Calculated properties

The reaction Hf-O + NH3 → Hf-NH2 + H-O of one molecule with one Hf-O bond in amorphous La2Hf2O7 (at one 2.03 Å bond picked for a low transition state, with the attacked Hf bonded to 6 O, and the leaving O to 1 Hf and 3 La at angles of 87°, 95° and 96° to the bond, at the transition state) was studied in r2SCAN+rVV10 (remark: a learned potential made the glass; other bonds change too; the attacked bond doesn't fully break; a higher saddle may lie on the way), where its atoms-in-molecules (AIM) charge on the Hf undergoing attack equals 2.59 e, its leaving O Bader charge equals -1.37 e, its Bader charge on the N atom of the molecule equals -1.44 e and its net Bader charge on the transferring H equals 0.58 e.